Simulation summary

4H-SiC in P63mc, Si on C's site next to vanadium (V, which isn't a vacancy) on Si's site, 4H polytype, charge +2, spin 1/2, on the hexagonal site of C and the hexagonal site of Si, about Cs symmetry, nucleus: C with 4 Si at 1.86 to 1.89 Å, 4.03 Å from the atom with the most spin by DD-PBE0 on HSE06 geometries → ¹³C isotropic hyperfine parameter a_iso 5.43 MHz, anisotropic ¹³C HFC A_aniso (A∥ = A_iso + 2A_aniso) 0.96 MHz, net unpaired spin inside the atomic Voronoi polyhedron 0.008 electrons
C in Fd-3m, B on C's site next to Be on C's site, charge 0, spin 1/2, about Cs symmetry, nucleus: C with 3 C at 1.50 to 1.52 Å and 1 Be at 1.68 Å, with the most spin by DD-PBE0 on HSE06 geometries (remark: probably depends on the cell's size) → ¹³C isotropic hyperfine parameter a_iso 37.9 MHz, anisotropic ¹³C HFC A_aniso (A∥ = A_iso + 2A_aniso) 28.0 MHz, net unpaired spin inside the atomic Voronoi polyhedron 0.216 electrons